First-principles data

Compound; Functional; Remark; ΔEf [CH4(g)/H2(g) reference] [eV]
CHCHCHCHCH/Ru(0001) adsorption system; optB88-vdW//rev-vdW-DF2; the same calculation in rev-vdW-DF2 missed its lab check; 3.71